DFT results

At the r2SCAN (VASP, on a learned potential's structure, cutoff ev: 450, grain ang: 14, mesh ang: 32, relaxed ang: 10, semicore: True) level, the (134) Σ13 coincidence-site-lattice boundary of molybdenum with an interstitial oxygen atom in hole 1 shows a segregation energy per defect of -2.33 eV.